First-principles data

At the r2SCAN+rVV10 level, the short-circuited W(110)/Pca2_1-Hf₀.₅Zr₀.₅O₂(001)/W(110) heterostructure (8 cation planes thick, ordered alloy, bcc W strained to fit the film, abrupt single-domain model, polarization counted from cubic fluorite, with 1/2 O removed and 1/2 N added for each outermost cation at its top interface, polarized toward the top interface, planes counted from the interface that the polarization points away from) (remark: not checked against measurements) shows a layer-resolved density of states at E_F for cation layer 1 of 0.11 per eV per cation, a layer-resolved density of states at E_F for cation layer 2 of 0.0067 per eV per cation, a layer-resolved density of states at E_F for cation layer 3 of 0.00037 per eV per cation, a layer-resolved density of states at E_F for cation layer 4 of 3.5e-05 per eV per cation, a layer-resolved density of states at E_F for cation layer 5 of 6.5e-05 per eV per cation and a layer-resolved density of states at E_F for cation layer 6 of 0.00084 per eV per cation.
According to r2SCAN+rVV10, a shorted capacitor of polar (Pca21) Hf0.5Zr0.5O2 (001) between Mo(110) electrodes (8 cation planes thick, ordered alloy, bcc Mo strained to fit the film, abrupt single-domain model, polarization counted from cubic fluorite, polarized from bottom to top, with one O vacancy in the outermost layer at the top interface, one per 79 Å², neutral cell, planes counted from the interface that the polarization points away from) (remark: not checked against measurements) has a mean QTAIM charge of the cations in cation plane 7 of 2.66 e and a mean QTAIM charge of the cations in cation plane 8 of 2.21 e.
According to r2SCAN ΔSCF on r2SCAN+rVV10 geometries, an O atom (in Cl4HOSi2; bonded to H and Si; donating an H bond to O) of the adsorbed product of the step O-Si(SiCl3)Cl2* + H2O → O-Si(SiCl3)Cl(OH)* + HCl (earlier: Si2Cl6 binds at O-H and loses Cl as HCl; SiCl3 = trichlorosilyl) on amorphous SiO₂ with 4.1 OH groups/nm² (coverage 0.69 per nm²) (remark: its lab check passed, but had no case like this; one small patch, and a learned potential made the glass; the surface is metastable, as it has a lower form; the product may have lower forms) has a binding energy E_b of the oxygen 1s level with respect to the vacuum level of the surface without adsorbates (calibrated to one measured line) of 538.13 eV, an O 1s core-level shift with respect to the substrate line of -0.08 eV, an initial-state O 1s chemical shift referenced to the substrate signal of -0.29 eV and an O 1s final-state shift vs. the substrate line of 0.21 eV.
At the r2SCAN-D4//PBE0-D3(BJ) level, the gas-phase reaction Hdmap → CH3N(CH3)CH2CHCH2 + H2O (Hdmap: 1-dimethylamino-2-propanol) (remark: not checked against measurements) shows a Δ_rH(298 K) of 72.7 kJ/mol.
According to r2SCAN on r2SCAN+rVV10 geometries, a C atom (in C10H9Ru; bonded to H, 2 C and Ru; one of 6 alike) of reacted RuCp2 (split into C10H9Ru (on Al and Ru) and H (on Ru)) on bare RuAl(110) (coverage 1.00 per nm²) (remark: other products may be lower) has a ground-state q_Bader(C) of -0.18 e, a q_Bader(C) with the core hole (hole charge included) of -1.22 e, a core-hole-induced increase in the adsorbate's Bader electron count (overestimates CT) of 0.85 and a spread of initial-state C 1s binding-energy shifts over like sites (maximum minus minimum) of 0.49 eV.
According to transition-state theory on RPBE with r2SCAN+rVV10's prefactor, a single Cu adatom at a B step (with a triangular microfacet), with Ge in every second site of its edge, of Cu(111) (remark: the same calculation in r2SCAN+rVV10 missed its lab check on barriers; the added element's arrangement is assumed; the prefactor is assumed, and may be tenfold off; only a scale, as the barrier is under 3 kT) has a single-path rate of adatom descent at the step via atomic exchange at 100 °C of 1.4e+11 s⁻¹, a single-path rate of adatom descent at the step via atomic exchange at 250 °C of 3.1e+11 s⁻¹ and a single-path rate of adatom descent at the step via atomic exchange at 400 °C of 4.8e+11 s⁻¹.
At the r2SCAN level, an O atom (bonded to 2 In and 1 Ga at 1.85 to 2.07 Å) in amorphous InGaZnO_x (In/Ga/Zn molar ratio 3/1/2) (defect-free, quenched sample 5) (remark: such values missed their lab check; a learned potential made the glass) shows a NQCC C_Q for ¹⁷O of 4.69 MHz and a η (EFG) of 0.51.
At the r2SCAN+rVV10 level, V-substituted orthorhombic Pca2_1 ZrO₂ (V on 12.5% of cation sites) compensated by vacancies on 3.12% of cation sites (stress-free, one quasi-random Zr27V4O64 cell, uniform polarization reversal with the polar and spacer layers swapping roles) shows an average anion displacement relative to the cations of 0.460 angstrom and a path-averaged effective charge of an anion of -1.95 e.
According to HSE06 on r2SCAN+rVV10 geometries, antipolar orthorhombic (Pbca) Hf0.5Zr0.5O2 with Mg on 3.12% of the cation sites and compensating vacancies on 1.56% of the O sites (stress-free, one quasi-random Zr16Hf15MgO63 cell) (remark: not checked against measurements) has a relative energy with respect to the ferroelectric Pca2_1 phase of -7.4 meV per formula unit.
According to r2SCAN with HSE06 band edges, the F interstitial in CuAu-ordered GaAlAs₂ (space group P-4m2) (an ordered alloy) (remark: a lower state may be missing) has a highest stable charge state of 1 e and a lowest stable charge state of -1 e.
According to HSE06, O-site Br in monoclinic hafnium(IV) oxide (on the O site with 3 Hf neighbours at a mean 2.08 Å, net spin 0 μB at charge +5 and 1 μB at charge +4) (remark: it has rearranged away from the named sites; one charge is never the lowest (negative U); an unsure charge correction; the host itself traps this carrier about as well) has a transition level ε(+4/+5) measured from the VBM of 0.31 eV and a transition level ε(+4/+5) measured down from the CBM of 5.41 eV.
At the LDA level, the rock-salt phase of MgO ((111) film at 0% biaxial strain, space group Fm-3m, pseudocubic axes a ≤ b ≤ c) (remark: the same calculation in PBEsol on the r2SCAN+rVV10 structure missed its lab check) shows an a-axis high-frequency permittivity ε_∞ of 3.11, an ion-clamped dielectric constant along b of 3.11 and an optical dielectric constant along the c axis of 3.11.
At the HISS level, pseudomorphically strained In₀.₅Al₀.₅As layer on In₀.₅Ga₀.₅As(001) (interface 2) (remark: the alloy is an ordered stand-in; not checked against measurements) shows a conduction band offset (CBM of In0.5Al0.5As less that of In0.5Ga0.5As) of 0.63 eV.
According to transition-state theory on HSE06-D3(BJ)//r2SCAN+rVV10, the reaction [C11H19O2]* + Ru(tmm)(CO)3 → [C11H19O2]Ru(tmm)(CO)2* + CO (Ru(tmm)(CO)3 = tricarbonyl(trimethylenemethane)ruthenium) at a full inhibitor layer of 2,2,6,6-tetramethyl-3,5-heptanedione (enol) (bound by Hthd + NH2* → C11H19O2* + NH3; 1.7 per nm²) on amorphous Si3N4 with 4.3 NH2 and 4.3 NH per nm² (1.16 nm² cell, gas at 10 Pa) (remark: not checked against measurements; an unconfirmed saddle; its edge-sharing tetrahedra may be unusually reactive; one patch of a glass that a learned potential made; the slab has a lower form; with estimated vibrations) has an Arrhenius E_a of the reaction from the adsorbed state at 250 °C of 2.59 eV, a log10 of the surface reaction rate constant relative to the adsorbed state, k in s⁻¹, T = 250 °C of -11.5, a log10 of the reverse rate constant in s⁻¹ at 250 °C of 8.2 and a log10 of the reaction probability at 250 °C of -25.2.
At the PBE0-D3(BJ)//ωB97X-D3(BJ) level, electron-impact ion-pair formation from gas-phase IrO₂I giving I⁺ and IrO₂⁻ (remark: not checked against measurements; includes a large, rough spin-orbit shift) shows a thermodynamic threshold energy at 0 K of 9.53 eV.
At the r2SCAN+rVV10//rev-vdW-DF2 level, OH adsorbed on Mo(321) (remark: the same calculation in rev-vdW-DF2 missed its lab check) shows a formation energy ΔE_f with respect to gaseous H₂O and H₂ of -1.99 eV.
At the HSE06 level, interstitial O in β-Ga2O3 (space group C2/m) (in its lowest form at each charge) (remark: not checked against measurements) shows a P_min (q = 0), lowest principal value of the elastic dipole tensor P_ij (P > 0 for expansion) of 5.0 eV, a middle principal value of the elastic dipole tensor P_ij at q = 0 (positive = expands the crystal) of 10.1 eV and a maximum eigenvalue of the elastic dipole tensor P_ij for q = 0 (positive = expansive) of 15.9 eV.
According to HSE06, interstitial H near the interface of SiO2 on 4H-SiC(1-100) (2.9 Å into the 4H-SiC from interface 1, bonded to 1 C + 1 Si at charge +1, bonded to 3 Si at charge -1) (remark: one site in one model; this method missed its lab check) has an isotropic HFCC (29Si) of the atom with the largest spin population, charge state 0 of -367.7 MHz.
At the r2SCAN with semicore states level, a Ga atom (bonded to 4 O at 1.84 to 1.89 Å) in amorphous InGaZnO_x (In/Ga/Zn molar ratio 1/4/1) (defect-free, quenched sample 1) (remark: such values missed their lab check; a learned potential made the glass) shows a nuclear quadrupole coupling constant C_Q of ⁷¹Ga of -8.2 MHz.
According to HSE06 (partly with r2SCAN force constants) + T-matrix and Boltzmann transport, Y on a lattice site in Ge (germanium) (charge +1, Y relaxed off the site, no free-carrier scattering, 1e20 defects/cm³) (remark: the same calculation in r2SCAN missed its lab check on dopants that give free carriers; from a small supercell, whose images affect the defect strongly; rough, as an atom is too loosely held to be harmonic) has a lattice thermal conductivity suppression (1 − κ_L/κ_L,0) at room temperature of 65 % and an excess thermal resistivity at room temperature of 28 m K/kW.
At the HSE06 level, Cl on C's site in 3C-SiC (space group F-43m) (3C polytype, charge +2, spin 1/2, about Td symmetry, nucleus: C with 4 Si at 1.86 to 1.89 Å, 4.49 Å from the atom with the most spin, mean of 12 alike) (remark: the cell is far too small for this state) shows a ¹³C Fermi contact term a of 16.3 MHz, a dipolar part of the ¹³C hyperfine interaction, (A∥ − A_iso)/2 of 0.04 MHz, a local spin population from Voronoi analysis of 0.003 electrons and a l = 0 projected spin population in the atom's PAW sphere of 0.002 electrons.
According to HSE06, a complex of N-site O and the H interstitial in AlN (aluminium nitride) (charge +1, spin 1/2, about Cs symmetry, nucleus: Al with 3 N at 1.87 to 1.89 Å, 1 H at 1.96 Å and 1 O at 1.98 Å, 1.96 Å from the atom with the most spin, mean of 2 alike) (remark: this charge is never the stable one; the isotropic part lacks core polarization) has a ²⁷Al isotropic hyperfine coupling constant of -27.2 MHz and a ²⁷Al dipolar hyperfine coupling b (A_∥ = a_iso + 2b) of 2.06 MHz.
According to r2SCAN + spin-orbit coupling, LaPd3S4 (space group Pm-3n) (r2SCAN structure) has a ⟨v_F⟩ of 3.35 ×10⁵ m/s.
At the r2SCAN level, a Zn atom (bonded to 4 O at 1.91 to 1.98 Å) in amorphous In-Zn oxide (In:Zn = 2:1) (defect-free, quenched sample 2) (remark: such values missed their lab check; a learned potential made the glass) shows a ⁶⁷Zn NQCC (C_Q) of 12.8 MHz and a η (EFG) of 0.89.
At the HSE06 on r2SCAN geometries level, the ISF lying in the (111) plane of GaSb (gallium(III) antimonide) (space group F-43m) (under 3% tensile strain along the plane's normal, counting the work against that constant stress, repeated every 51 Å) (remark: not checked against measurements; a shift away from the gap comes only from the repetition) shows a calculated band gap reduction of 0.009 eV, a valence band maximum relative to that of the perfect crystal of 0.018 eV and a conduction-band-edge shift with respect to the defect-free crystal, ΔE_CBM of 0.009 eV.
At the HSE06 on r2SCAN geometries level, an In atom (bonded to 5 O at 2.08 to 2.31 Å) in glassy InGaZnO₄ (defect-free, quenched sample 1) (remark: such values missed their lab check, which had only other elements; a learned potential made the glass) shows a ¹¹⁵In C_Q of -276 MHz.
According to HSE06 on r2SCAN+rVV10 geometries, a free-standing (101) film of 8 cation layers cut from polar orthorhombic (Pca21) Hf0.5Zr0.5O2 (polar axis c, Hf and Zr in alternate planes, with 1 H2O taken up on each face and 1 × (H⁺ taken off on the positive face and H⁺ added on the negative face) per 37 Å² cell) (remark: not checked against measurements) has a specific surface energy (mean of both faces, relative to the crystal and free H2O at 0 K) of 0.85 J/m², an excess energy over the bulk monoclinic (P21/c) polymorph and free H₂O molecules at 0 K of 309.5 meV per cation, a parent-crystal ΔE vs. bulk monoclinic (P21/c) of 66.5 meV per cation and a cumulative H₂O adsorption energy per cell on the initially bare film (negative if energetically favoured) of -4.361 eV.
According to HSE06, Al-site Cr in ScAl₇N₈ (space group Cm) (an ordered alloy, on the 2a site with 4 N neighbours at a mean 1.91 Å) (remark: this method missed its lab check on levels) has a spectral width of the emission at room temperature (e⁻ capture, initial q = +1) of 0.68 eV.
At the RPBE ΔSCF on r2SCAN+rVV10 geometries level, a C atom (bonded to 3 F, and to Si of the surface) of intact adsorbed CF3 on adsorbate-free (111) surface of CoSi₂ with Si/Co/Si as its top three atomic layers (coverage 0.91 per nm²) (remark: its lab check passed, but had no case like this; at best metastable, as a reacted form is lower) shows a C 1s BE (vs. E_F, one-point calibration to experiment) of 289.58 eV.
At the PBE0-D3(BJ)/SMD//B3LYP-D4 level, the aqueous cleavage of the Si-O bond of Si(OH)3-OZr(OH)3 (a cluster model of a silicate of Zr) by HF2⁻ (3 further explicit waters, etchant at 1 mol/L, associative path) (remark: this method missed its lab check; the change with temperature is unreliable; the metal has fewer neighbors than in many solids, so may react far more easily than its film; the metal may hold too few waters; forms with a further bridge, which can be much lower, were left out) shows a log10 of the pseudo-first-order Eyring rate constant per bond in s⁻¹ at 80 °C and 1 mol/L etchant of 4.9.
According to r2SCAN on r2SCAN+rVV10 geometries, a C atom (bonded to 3 H and C; 2.7 Å above the adsorbate-free surface's top heavy atom) of intact adsorbed Ru(EtCp)2 on (2×2) phase of fcc-site O on Ir(111) at 1/4 ML coverage (coverage 0.98 per nm²) (remark: partly dissociated, with a bond stretched by over 18%) has a ground-state q_Bader(C) of -0.02 e.
At the PBEsol on r2SCAN geometries level, Al_Ru at the (0001) I1 stacking fault in Ru (elemental ruthenium) (space group P6₃/mmc) (remark: not checked against measurements; the reference site may not be converged) shows a ΔE_seg (site adjacent to the fault plane, nearest position, negative = segregation favored) of -0.255 eV.